First-principles data

At the r²SCAN level, ScRh2Sb (Fm-3m) shows a reflectivity at 450 nm of 50 %, a reflectivity at 550 nm of 39 %, a reflectivity at 633 nm of 40 % and a reflectivity at 650 nm of 40 %. According to r²SCAN, orthorhombic Ba$_{4}$Zn$_{3}$Ga (Pmm2) has a reflectivity at 450 nm of 52 %, a reflectivity at 550 nm of 52 %, a reflectivity at 633 nm of 55 % and a reflectivity at 650 nm of 55 %. According to r²SCAN, tetragonal CrRuPt$_{2}$ (P4/mmm) has a reflectivity at 450 nm of 68 %, a reflectivity at 550 nm of 64 %, a reflectivity at 633 nm of 62 % and a reflectivity at 650 nm of 63 %. According to r²SCAN, monoclinic YMg$_{11}$Au (C2/m) has a reflectivity at 450 nm of 77 %, a reflectivity at 550 nm of 74 %, a reflectivity at 633 nm of 73 % and a reflectivity at 650 nm of 74 %. At the r²SCAN level, monoclinic Ca$_{3}$Pd$_{2}$Zn$_{4}$ (C2/m) shows a reflectivity at 450 nm of 58 %, a reflectivity at 550 nm of 70 %, a reflectivity at 633 nm of 69 % and a reflectivity at 650 nm of 69 %. At the r²SCAN level, trigonal La$_{3}$MgIn$_{2}$ (P$\bar{3}$m1) shows a reflectivity at 450 nm of 59 %, a reflectivity at 550 nm of 59 %, a reflectivity at 633 nm of 57 % and a reflectivity at 650 nm of 56 %. According to r²SCAN, orthorhombic ordered Mg$_{0.5}$Zn$_{0.5}$Pt (Cmmm) has a reflectivity at 450 nm of 53 %, a reflectivity at 550 nm of 59 %, a reflectivity at 633 nm of 62 % and a reflectivity at 650 nm of 63 %. According to r²SCAN+rVV10, Ba2MgPd4Bi3 (P-4m2) has a reflectivity at 450 nm of 34 %, a reflectivity at 550 nm of 47 %, a reflectivity at 633 nm of 56 % and a reflectivity at 650 nm of 56 %. At the r²SCAN level, tetragonal Zr$_{4}$Co$_{4}$Si$_{7}$ (I4/mmm) shows a reflectivity at 450 nm of 45 %, a reflectivity at 550 nm of 45 %, a reflectivity at 633 nm of 46 % and a reflectivity at 650 nm of 47 %. At the r²SCAN level, NiAs-type IrSn shows a reflectivity at 450 nm of 50 %, a reflectivity at 550 nm of 54 %, a reflectivity at 633 nm of 59 % and a reflectivity at 650 nm of 59 %. At the r²SCAN level, TmMo6S8 (R-3) shows a reflectivity at 450 nm of 39 %, a reflectivity at 550 nm of 47 %, a reflectivity at 633 nm of 47 % and a reflectivity at 650 nm of 46 %. At the r²SCAN+rVV10 level, orthorhombic Sr$_{2}$CaPt (Cmcm) shows a reflectivity at 450 nm of 40 %, a reflectivity at 550 nm of 60 %, a reflectivity at 633 nm of 61 % and a reflectivity at 650 nm of 60 %. At the r²SCAN level, monoclinic Ba$_{2}$InGe$_{2}$ (C2/m) shows a reflectivity at 450 nm of 43 %, a reflectivity at 550 nm of 44 %, a reflectivity at 633 nm of 41 % and a reflectivity at 650 nm of 41 %. At the r²SCAN level, monoclinic Ta$_{2}$Nb$_{5}$W$_{5}$ (C2/m) shows a reflectivity at 450 nm of 54 %, a reflectivity at 550 nm of 55 %, a reflectivity at 633 nm of 57 % and a reflectivity at 650 nm of 58 %. At the r²SCAN level, Sc4RuCu2In (R-3m) shows a reflectivity at 450 nm of 47 %, a reflectivity at 550 nm of 45 %, a reflectivity at 633 nm of 43 % and a reflectivity at 650 nm of 43 %. At the r²SCAN level, monoclinic La$_{3}$Zn$_{4}$Ge$_{2}$ (C2/m) shows a reflectivity at 450 nm of 44 %, a reflectivity at 550 nm of 50 %, a reflectivity at 633 nm of 50 % and a reflectivity at 650 nm of 51 %. According to r²SCAN, tetragonal Rh$_{2}$ZnSi (P4/mmm) has a reflectivity at 450 nm of 46 %, a reflectivity at 550 nm of 47 %, a reflectivity at 633 nm of 51 % and a reflectivity at 650 nm of 52 %. According to r²SCAN, Zr4ZnGaN2 (P-6m2) has a reflectivity at 450 nm of 53 %, a reflectivity at 550 nm of 51 %, a reflectivity at 633 nm of 52 % and a reflectivity at 650 nm of 53 %. At the r²SCAN+rVV10 level, cubic Ce$_{3}$GaBr$_{3}$ (Pm$\bar{3}$m) shows a reflectivity at 450 nm of 30 %, a reflectivity at 550 nm of 31 %, a reflectivity at 633 nm of 40 % and a reflectivity at 650 nm of 41 %. According to r²SCAN, rhombohedral Mg$_{4}$Pd$_{5}$Sn$_{6}$ (R3m) has a reflectivity at 450 nm of 45 %, a reflectivity at 550 nm of 59 %, a reflectivity at 633 nm of 70 % and a reflectivity at 650 nm of 71 %. According to r²SCAN, TiMo3B4 (Amm2) has a reflectivity at 450 nm of 48 %, a reflectivity at 550 nm of 54 %, a reflectivity at 633 nm of 56 % and a reflectivity at 650 nm of 56 %. At the r²SCAN level, hexagonal Nb$_{3}$CuAl$_{3}$Si$_{2}$ (P$\bar{6}$2m) shows a reflectivity at 450 nm of 44 %, a reflectivity at 550 nm of 46 %, a reflectivity at 633 nm of 58 % and a reflectivity at 650 nm of 57 %. At the r²SCAN level, monoclinic PtAg$_{3}$ (C2/m) shows a reflectivity at 450 nm of 54 %, a reflectivity at 550 nm of 57 %, a reflectivity at 633 nm of 61 % and a reflectivity at 650 nm of 62 %. At the r²SCAN level, tetragonal Y$_{3}$Rh$_{2}$Pt (P4/mmm) shows a reflectivity at 450 nm of 34 %, a reflectivity at 550 nm of 47 %, a reflectivity at 633 nm of 57 % and a reflectivity at 650 nm of 59 %.